{"compound": "low-density a-InGaZnO4 model with ρ = 5.53 g·cm⁻³", "system": "O atom (neighbours Ga at 1.84 Å (which has 4 O), Ga at 1.88 Å (4 O), Zn at 1.99 Å (4 O); 2.56 Å from the defect) at an O vacancy holding one H (charge +1; as H on metal; the missing O was bonded to 1 In, 1 Ga and 1 Zn; nearest metals Zn at 1.9 Å, In at 2.1 Å, Ga at 2.7 Å, Zn at 3.4 Å and Zn at 3.4 Å)", "method": "HSE06 on r2SCAN geometries", "remark": "such values missed their lab check; a learned potential made the glass; includes a lasting rearrangement of the glass", "¹⁷O quadrupole coupling C_Q (eQV_zz/h) [MHz]": 5.47, "EFG asymmetry parameter η": 0.07}